Simulation summary

Crystal  Symmetry  Case  Method  Remark  Result
Nb2SnS2Se4  #156  -  HSE06+D3(BJ)  -  density of states within about 0.2 eV of the Fermi energy 0.392 states/eV per atom
SmIr2Si2  I4/mmm  -  LDA (VWN)  -  density of states within about 0.2 eV of the Fermi energy 2.723 states/eV per atom; spin polarization near the Fermi level 87.51 %; max. atomic spin moment ms 5.484 Bohr magnetons
ZrIn2Zn  #139  -  HSE06  -  density of states within about 0.2 eV of the Fermi energy 0.565 states/eV per atom; ⟨vF⟩ 5.738 10⁵ m/s; Hill-averaged shear modulus GH 56.22 GPa; polycrystalline Young's modulus (Hill) 139.0 GPa; elastic modulus C11 143.2 GPa; elastic modulus C12 73.99 GPa
CuPdIn  #12  constrained to the PtPdIn lattice  HSE06  -  density of states within about 0.2 eV of the Fermi energy 0.317 states/eV per atom
V3C2  #167  -  PBEsol  -  density of states within about 0.2 eV of the Fermi energy 0.661 states/eV per atom; Hill-averaged shear modulus GH 139.8 GPa; polycrystalline Young's modulus (Hill) 359.2 GPa; elastic modulus C11 442.3 GPa; elastic modulus C12 207.5 GPa; elastic modulus C13 184.8 GPa
TiIr2In  #123  constrained to the ScIr2In lattice  vdW-DF2  -  density of states within about 0.2 eV of the Fermi energy 0.865 states/eV per atom; ⟨vF⟩ 2.739 10⁵ m/s
Pb5Sb2OTe  P4/mmm  -  r2SCAN  -  density of states within about 0.2 eV of the Fermi energy 0.111 states/eV per atom
LaCoBN  #129  -  PBEsol  -  density of states within about 0.2 eV of the Fermi energy 0.279 states/eV per atom; Hill-averaged shear modulus GH 79.40 GPa; polycrystalline Young's modulus (Hill) 207.4 GPa; elastic modulus C11 265.0 GPa; elastic modulus C12 152.7 GPa; elastic modulus C13 119.2 GPa
Mo4Pt  #166  -  HSE06  -  density of states within about 0.2 eV of the Fermi energy 0.581 states/eV per atom
In4N3As  Pmm2  -  HSEsol  -  density of states within about 0.2 eV of the Fermi energy 0.071 states/eV per atom
Zr4CdGa  I422  +1% uniaxial strain along [110]  HSE06  -  density of states within about 0.2 eV of the Fermi energy 0.614 states/eV per atom; E_strain 0.899 meV per atom; uniaxial stress (tension positive) 1.317 GPa
NbMo2  Cmmm  -  LAK  -  density of states within about 0.2 eV of the Fermi energy 0.480 states/eV per atom
InAu2ZnGa  P3m1  -  HSE03  doubtful: it relaxed to a cell whose proportions differ from the given one's by over 8%  density of states within about 0.2 eV of the Fermi energy 0.273 states/eV per atom
Pt7Ni2  P-31m  +1.6% biaxial strain in the (11-20) plane  HSE12s  -  density of states within about 0.2 eV of the Fermi energy 0.436 states/eV per atom; spin polarization near the Fermi level -26.41 %; max. atomic spin moment ms 1.654 Bohr magnetons
W2TaMo3  #35  -  r2SCAN+SOC  -  density of states within about 0.2 eV of the Fermi energy 0.444 states/eV per atom
W2RuNi  #25  +1% strain applied along the [001] axis  r2SCAN-L  doubtful: the average over energy may be far from the value at the Fermi level itself, and can even change the other way  density of states within about 0.2 eV of the Fermi energy 0.952 states/eV per atom
Zr2CoSi2  #12  -  MS-PBEl  -  density of states within about 0.2 eV of the Fermi energy 0.686 states/eV per atom
ordered LaAl0.5Ga0.5  #38  -  HSE06  -  density of states within about 0.2 eV of the Fermi energy 0.596 states/eV per atom; ⟨vF⟩ 2.534 10⁵ m/s
TiPtNiZn  I-4m2  -0.75% uniaxial strain along [100]  vdW-DF-cx  doubtful: the average over energy may be far from the value at the Fermi level itself, and can even change the other way  density of states within about 0.2 eV of the Fermi energy 0.590 states/eV per atom
ZrNb3C3  #160  P = 3 GPa  HSE03  doubtful: the average over energy may be far from the value at the Fermi level itself, and can even change the other way  density of states within about 0.2 eV of the Fermi energy 0.592 states/eV per atom
Ta4AlW5  #123  -  TPSS  -  density of states within about 0.2 eV of the Fermi energy 0.707 states/eV per atom
YHfGe  #129  -  WC  -  density of states within about 0.2 eV of the Fermi energy 0.809 states/eV per atom
AgCu2SbTe4  #121  -  r2SCAN+SOC  -  density of states within about 0.2 eV of the Fermi energy 0.173 states/eV per atom
SrAuZn2Sn  Imm2  -  LDA  -  density of states within about 0.2 eV of the Fermi energy 0.427 states/eV per atom
Ta2V2GeSi  #99  -  LDA  -  density of states within about 0.2 eV of the Fermi energy 0.561 states/eV per atom
Au2CuZn4  R-3m  -  LDA  -  density of states within about 0.2 eV of the Fermi energy 0.280 states/eV per atom
Au2GeSe2Te  #44  -  HSE06  -  density of states within about 0.2 eV of the Fermi energy 0.050 states/eV per atom
V2WMo  Fm-3m  at 6 GPa  v2-sregTM  -  density of states within about 0.2 eV of the Fermi energy 0.738 states/eV per atom; ⟨vF⟩ 6.095 10⁵ m/s
In6LuScO2  #225  -  PBEsol  -  density of states within about 0.2 eV of the Fermi energy 0.782 states/eV per atom
AgCu2Br4  I-4  -  LDA  -  density of states within about 0.2 eV of the Fermi energy 0.958 states/eV per atom
Ba3La  #123  -  HSE06  doubtful  density of states within about 0.2 eV of the Fermi energy 0.903 states/eV per atom
NbCrCo  #74  P = 12 GPa  HSE06  -  density of states within about 0.2 eV of the Fermi energy 0.616 states/eV per atom